Formula, Symmetry, Case, Method, Remark, Result, expt.
tetragonal lead titanium oxide, No. 99, "substitutional Se impurity at the Pb site, 1 of 6 replaced", HSE06, -, calculated gap between the highest occupied and lowest unoccupied levels 1.816 eV, -
Pb3CdS2Te2, Pm, "Ag substituting for Cd, 1 in 4", PBEsol, -, calculated gap between the highest occupied and lowest unoccupied levels 0.000 eV, -
RbKSn2Bi2, P3m1, "neutral Bi vacancy (site 1 of 2), 24-atom cell", r²SCAN, "doubtful: the moment doesn't fit the electron count, so bands are partly filled on this k-mesh", calculated gap between the highest occupied and lowest unoccupied levels 0.000 eV, -
monoclinic LiMgFeO3, No. 5, "substitutional Co impurity at the Fe site, 1 of 8 replaced", r2SCANh, -, calculated gap between the highest occupied and lowest unoccupied levels 2.044 eV; total spin moment per cell 1 Bohr magnetons; largest local magnetic moment (spin contribution) 4.101 Bohr magnetons, -
orthorhombic molybdic oxide, -, "substitutional Ge impurity at the O site (site 1 of 3), 8.33% Ge doping", HSE06, -, calculated gap between the highest occupied and lowest unoccupied levels 0.000 eV, -
monoclinic Sb4Te3, No. 12, "substitutional Mo impurity at the Sb site (site 4 of 4), 1 of 24 replaced", HSE06, -, calculated gap between the highest occupied and lowest unoccupied levels 0.051 eV; total spin moment per cell 3 Bohr magnetons; largest local magnetic moment (spin contribution) 2.497 Bohr magnetons, -
2H-YCuO2, -, "substitutional Ce impurity at the Y site, 1 of 8 replaced", HSE06, -, calculated gap between the highest occupied and lowest unoccupied levels 2.299 eV; total spin moment per cell 1 Bohr magnetons; largest local magnetic moment (spin contribution) 0.919 Bohr magnetons, -
trigonal CsVS2O8, No. 147, "neutral vacant O site (2-fold site), periodic cell with 36 atoms", HSE06, -, calculated gap between the highest occupied and lowest unoccupied levels 2.802 eV; total spin moment per cell 6 Bohr magnetons; largest local magnetic moment (spin contribution) 1.652 Bohr magnetons, -
B1 yttrium mononitride, -, "substitutional Sr impurity at the Y site, 12.5% Sr doping", LDA, -, calculated gap between the highest occupied and lowest unoccupied levels 0.000 eV; calculated maximum bandgap in the neighbourhood of the Fermi energy 0.272 eV, undoped YN (Fm-3m): band gap 1.5 eV
Ga7BAs4Sb4, P1, "neutral As-on-Sb antisite (site 2 of 4), 32-atom cell", r2SCAN+D3(BJ)+SOC, -, calculated gap between the highest occupied and lowest unoccupied levels 0.132 eV, -
α-zinc orthovanadate, -, "substitutional Ti impurity at the Zn site (site 2 of 2), 1 of 6 replaced", DD-r2SCANH, -, calculated gap between the highest occupied and lowest unoccupied levels 2.703 eV; total spin moment per cell 2 Bohr magnetons; largest local magnetic moment (spin contribution) 0.772 Bohr magnetons, -
triclinic BaSrCu, No. 1, -, HSE06, doubtful, calculated gap between the highest occupied and lowest unoccupied levels 0.089 eV, -